First-principles data

Formula; Space group; Theory; Volume [Å³ per atom]
TcCaSrBaO6; I-4; SevenNet-0 (machine-learned potential); 14.7